Simulation summary

At the HSE06 level, In2Al19Ga3Sb24 (space group P3) (well-separated dopants) shows a shortest In–In distance of 8.482 Å.
At the r2SCAN level, Sn5InGe6Si4 (space group P1) (well-separated dopants) shows a shortest In–In distance of 5.361 Å.
According to r2SCAN, Hf9In2Ga25 (space group C2/m) (close pair) has a shortest In–In distance of 2.875 Å.